Ti-doped t-Hf0.5Zr0.5O2 (P42/nmc, 6.25% Ti on cation sites), clamped to the polar phase's (001) plane at +1% biaxial strain, in its own lowest orientation, one quasi-random Hf15Zr15Ti2O64 cell | r²SCAN+rVV10 (remark: not checked against measurements; the tetragonal cell is distorted, and is tetragonal only on average) | shortest lattice parameter of the pseudocubic cell 5.055 Å | intermediate pseudo-cubic cell parameter 5.069 Å | longest edge of the pseudocubic cell 5.295 Å
beta-trisilicon tetranitride, substitutional titanium impurity at the silicon site (Ti_Si), net spin 1 μB at charge -1 and 2 μB at charge -2 | DD-r²SCAN (remark: such barriers missed their lab check, and real ones can be far lower) | electron capture barrier Eb (classical, CCD, initial charge state q = -1) 0.02 eV | non-radiative electron-capture barrier by Marcus theory, starting from charge state -1 0.02 eV
gaseous Zn(OtBu), name: (tert-butoxo)zinc | ωB97M-V//ωB97X-D3(BJ) (remark: the ion is at best metastable) | change in cation energy upon geometry optimization from the neutral structure -0.16 eV
gas-phase reaction Hdmap → CH3NCH2CH(CH3)OH + CH3, Hdmap: 1-dimethylamino-2-propanol | RPBE//PBE0-D3(BJ) (remark: not checked against measurements) | ΔrH(298 K) 271.3 kJ mol⁻¹
shorted Hf0.5Zr0.5O2-based FeCAP (Pca21 phase, (111) orientation) with Mo(111) electrodes, 6 cation planes thick, ordered alloy, bcc Mo strained to fit the film, abrupt single-domain model, polarization counted from cubic fluorite | r²SCAN+rVV10 (remark: not checked against measurements; the electrode is strained by up to 7.2%) | out-of-plane polarization ratio P_mid-film/P_bulk 114 %
otherwise bare NiSi(010) slab (Pnma, with b the smallest lattice parameter) carrying 3.5 F adatoms per nm², 1.13 nm² cell | r²SCAN+rVV10 (remark: the starting surface has a lower form) | pre-modification mean Bader charge of surface Si that becomes bonded to 1 added F 0.28 e | Q_Bader (mean, after modification) of surface Si bonded to 1 added F 1.08 e | average intact back-bond distance to Ni and Si prior to modification, for surface Si subsequently coordinated by 1 added F 2.349 Å | mean bond length of the unbroken Si–Ni and Si–Si backbonds after surface modification (surface Si bound to 1 of the added F atoms) 2.400 Å
OH-terminated amorphous HfO2 (6.7 OH nm⁻²), reaction Hf(NMe2)4 → HfC8H24N4(H)* (in which the surface's O-H bond parts, with what it took from the surface in brackets; Hf(NMe2)4 = tetrakis(dimethylamido)hafnium) at a full inhibitor layer of pivalic acid (bound by tBuCOOH + OH* → C5H9O2* + H2O; 3.3 per nm²), 1.19 nm² cell, gas at 10 Pa | transition-state theory on HSE06-D3(BJ)//r²SCAN+rVV10 (remark: not checked against measurements; an unconfirmed saddle; one patch of a glass that a learned potential made; with estimated vibrations) | log10[k(250 °C)/s⁻¹] for the adsorbed precursor state reacting -8.4
H-covered GaN(000-1), reaction In(CH3)3(g) + H* → In(CH3)2* + CH4(g) (exchange with a surface group; the molecule's C atom bonds to the surface group's H atom, and the rest of the molecule stays on the surface) at a surface N atom, H on three top atoms in four, 1.05 nm² cell | transition-state theory on r²SCAN+rVV10 (remark: not checked against measurements) | log₁₀ of the rate of crossing the barrier from the gas, per free site, in s⁻¹, at p = 1 Torr and T = 700 °C 2.7 | log₁₀ of the rate of crossing the barrier from the gas, per free site, in s⁻¹, at p = 1 Torr and T = 900 °C 2.4 | log₁₀ of the rate of crossing the barrier from the gas, per free site, in s⁻¹, at p = 1 Torr and T = 1100 °C 2.2 | base-10 logarithm of the rate constant (s⁻¹) at 700 °C, with the adsorbed state as the initial state 7.6 | base-10 logarithm of the rate constant (s⁻¹) at 900 °C, with the adsorbed state as the initial state 8.7 | base-10 logarithm of the rate constant (s⁻¹) at 1100 °C, with the adsorbed state as the initial state 9.5
wurtzite ZnO (P63mc), Sn on Zn's site | r²SCAN with HSE06 band edges (remark: a further charge may be stable) | most positive stable charge 2 e | lowest stable charge state 0.00 e
amorphous In-Ga mixed oxide with a molar In-to-Ga ratio of 1:5, O atom (bonded to 3 Ga; 2.81 Å from the defect) (the lower in coupling of 2 such) at interstitial H (charge +1; as a hydroxyl; nearest metals Ga at 2.5 Å, Ga at 2.5 Å, Ga at 2.7 Å, Ga at 2.8 Å and Ga at 3.1 Å) | LAK on r²SCAN geometries (remark: such values missed their lab check; a learned potential made the glass) | nuclear quadrupole coupling constant C_Q of ¹⁷O 5.48 MHz
N-doped Pca2₁ HfO2 with N substituting on 3.12% of the anion sublattice and compensating O vacancies on 1.56% of O sites, (111) film at 0% biaxial strain, Hf32O61N2 cell | LDA (remark: not checked against measurements) | a 5.189 Å | unit-cell parameter b 4.979 Å | unit-cell dimension along the c axis 5.014 Å
Ir(111) slab with a CH2CHCH2 adsorbate layer, 1.03 nm² cell | RPBE//rev-vdW-DF2 | E_form per adsorbate (mean, 1.0 nm⁻², reference states CH4(g), H2(g)) 2.87 eV | E_form per adsorbate (mean, 1.9 nm⁻², reference states CH4(g), H2(g)) 2.94 eV | E_form per adsorbate (mean, 2.9 nm⁻², reference states CH4(g), H2(g)) 3.02 eV | E_form per adsorbate (mean, 3.9 nm⁻², reference states CH4(g), H2(g)) 3.22 eV | E_form per adsorbate (mean, 4.8 nm⁻², reference states CH4(g), H2(g)) 3.75 eV | E_form per adsorbate (mean, 6.8 nm⁻², reference states CH4(g), H2(g)) 4.40 eV
(101) surface of α-cristobalite SiO2 with a single-silanol density of 4.9 nm⁻², etch step (*O)SiF3 + PF3(g) → *OPF2 + SiF4(g) (PF3 breaking the last Si-O back bond; once the site has reacted with 2 HF), 1.63 nm² cell | RPBE//r²SCAN+rVV10 (remark: not checked against measurements) | E(separated products) − E(separated reactants) 0.03 eV
otherwise H-covered Si(110), reaction Si3H8(g) → Si2H5* + SiH3* (dissociative adsorption) at two bonded surface atoms (bare Si and bare Si), 1.25 nm² cell | rev-vdW-DF2//r²SCAN+rVV10 (remark: not checked against measurements) | binding energy before reaction (negative if bound) -0.61 eV | energy of reaction, from isolated reactants to product -2.36 eV
t-Hf0.5Zr0.5O2:Mg (P42/nmc) with 6.25% Mg on the cation sublattice and 3.12% charge-compensating V_O on the O sublattice, stress-free, one quasi-random Hf15Zr15Mg2O62 cell | r²SCAN+rVV10 (remark: not checked against measurements; the tetragonal cell is distorted, and is tetragonal only on average) | orientationally averaged ε∞ 4.79
V_O defect in the interface region of a-Al2O3 on a-InGa3Zn2O8, 0.8 Å into the amorphous InGa3Zn2O8 from interface 2, total charge 0, reaction: the O vacancy + H2 → 2 H on its cations | r²SCAN+rVV10 (remark: one path at one site in one model; not checked against measurements) | reverse barrier 1.36 eV
amorphous Ga-Zn mixed oxide with a molar Ga-to-Zn ratio of 1:1, Ga atom (bonded to 5 O at 1.90 to 2.03 Å), defect-free, quenched sample 1 | LAK on r²SCAN geometries (remark: such values missed their lab check; a learned potential made the glass) | gallium-71 quadrupolar coupling C_Q 7.1 MHz
amorphous InGaZnO4 of low density (5.53 g/cm³), O atom (bonded to 2 In and 2 Zn; 2.80 Å from the defect) at an O vacancy (charge 0; the missing O was bonded to 1 In, 1 Ga and 1 Zn; nearest metals Ga at 1.6 Å, In at 1.8 Å, Zn at 1.9 Å, Zn at 3.1 Å and Zn at 3.1 Å) | r²SCAN (remark: not checked against measurements; a learned potential made the glass; includes a lasting rearrangement of the glass; with the core hole its sign may differ) | O 1s binding energy shift in the initial-state approximation, relative to the O mean in the pristine film 0.09 eV | change in the atom's initial-state O 1s binding energy on introducing the defect 0.17 eV
gas-phase dissociative electron attachment e⁻ + SbMe2(NHMe) → SbMe2 + NHMe⁻ | PBE0-D3(BJ)//ωB97X-D3(BJ) (remark: not checked against measurements) | thermodynamic threshold energy at 0 K 2.11 eV
intermediate of the gas-phase silylation Pt(CH3)2(cod) + SiH4 → Pt(SiH3)(CH3)(cod) + CH4, singlet, whose only reacting bonds are the old Pt-C and the new Pt-Si; cod: 1,5-cyclooctadiene | ωB97X-D3(BJ) | r(H–C) for the bond made in the reaction 2.46 Å | MBO(H–C) for the bond formed during the reaction 0.03
transition state of the gas-phase abstraction Mo(PhEt)2 + H → Mo(cyclo[C(CHCH3)CHCHCHCHCH])(PhEt) + H2, doublet path; PhEt: ethylbenzene | ωB97X-D3(BJ) | absolute value of the imaginary frequency 1314 1/cm | Hirshfeld partial charge summed over the first reactant's atoms 0.04 e | fragment spin population of reactant 1 0.59
2H-WSe2 (space group P63/mmc) with V replacing 3.12% of the W atoms (5.0×10²⁰ cm⁻³), bulk layered crystal, periodic array of neutral dopants, at the undoped r2SCAN+rVV10 lattice, no spin-orbit coupling | TASK on r²SCAN+rVV10 geometries (remark: not checked against measurements; the sampled k-points may miss some valleys) | Fermi energy below the valence band edge for jellium doping of the pure host to the same hole density 0.265 eV
gaseous dmamp, name: 1-dimethylamino-2-methyl-2-propoxyl radical | CCSD(T)//ωB97X-D3(BJ) (remark: not checked against measurements) | vertical ionization energy 7.95 eV | AIE (cation rearranges) 4.56 eV | vertical first electron affinity 1.65 eV | anion VDE 2.20 eV
bare Ru(0001), reaction Hf(NEtMe)4 → C12H31HfN4* + H* (by C-H scission; Hf(NEtMe)4 = tetrakis(ethylmethylamido)hafnium) at a full inhibitor layer of butanethiol (bound by BuSH → C4H9S* + ½ H2; 5.7 per nm²), 1.57 nm² cell, gas at 10 Pa | transition-state theory on optB88-vdW//r²SCAN+rVV10 (remark: not checked against measurements; from a constrained structure, not a true saddle; with estimated vibrations) | Arrhenius activation energy at 250 °C, relative to the adsorbed state 5.82 eV | log10[k(250 °C)/s⁻¹] for the adsorbed precursor state reacting -46.3 | log10 of the reaction probability at 250 °C -59.1
Mo(CO)6/Mo(110) adsorption system | RPBE//rev-vdW-DF2 (remark: the same calculation in rev-vdW-DF2 missed its lab check) | chemisorption or physisorption energy (negative if bound) -2.05 eV | formation energy referenced to solid Mo and gas-phase CH4, H2O and H2 9.71 eV
clean Ge(001)-(2×1) surface, band of the antisymmetric Si-H stretch of SiH3 bonded to Si (one mode per cell) at the reacting site after the step Si2H6(g) → Si2H5* + H* (at neighbouring atoms of two dimers in one row (bare Ge and bare Ge)), 2.6 nm² cell | PBEsol (remark: not checked against measurements; the product may have lower forms) | infrared intensity per cell for polarization perpendicular to the surface 42 km/mol
IrF6 adsorbed on Si-terminated IrSi(011) (axes b < a < c) | optB88-vdW//rev-vdW-DF2 (remark: the same calculation in rev-vdW-DF2 missed its lab check on binding energies) | harmonic-oscillator adsorption free energy at 10 Pa, 200 °C -3.38 eV | harmonic-oscillator adsorption free energy at 10 Pa, 300 °C -3.14 eV | harmonic-oscillator adsorption free energy at 10 Pa, 400 °C -2.90 eV
initially bare Au(100), after adsorbing 8.9 Br per nm², 1.34 nm² cell | r²SCAN+rVV10 (remark: a rebuilt layer, which a real surface needn't reach; this method missed its lab check on level shifts) | electron work function 6.18 eV | change in work function from the unmodified surface 1.06 eV
zinc-blende SiGe (F-43m), cobalt interstitial (Co_i), an ordered alloy, net spin 2 μB at charge +1 and 3 μB at charge 0 | HSE06 | ΔQ in the one-dimensional configuration coordinate diagram (+1/0) 0.31 amu^½ Å | maximum atomic displacement between charge states +1 and 0 0.01 Å
La-substituted wurtzite Al0.75Sc0.25N (8.33% cation-site substitution), (0001) film at +1% biaxial strain, one quasi-random Al32Sc12La4N48 cell | r²SCAN+rVV10 (remark: this method missed its lab check) | squared thickness-mode coupling factor k_t² 17.3 %
La-substituted wurtzite Ga0.75Sc0.25N (16.7% cation-site substitution), stress-free, one quasi-random Ga28Sc12La8N48 cell, lowest unconstrained path found for polarization reversal in 48 formula units | LDA (remark: not checked against measurements) | polarization reversal barrier 35.4 meV per formula unit
cubic AlPd (P213), O substituting for Pd in an off-center position | r²SCAN | relaxation volume V_rel calculated with a supercell of 216 lattice sites 0.4 Å3 | distance from the point-defect atom to the closest aluminum atom 1.84 Å | distance of the O defect atom from the centre of its site 1.26 Å | Bader charge on the O point-defect atom -1.76 e